Simulation summary

BEEF-vdW run on B4AlSb2PAs2 [Imm2] finished: formation energy = 0.15 eV atom⁻¹
PET-MAD-S 1.6 (machine-learned potential) run on Hf2PdGe2 [P4/mbm, tetragonal] finished: formation energy = -0.72 eV atom⁻¹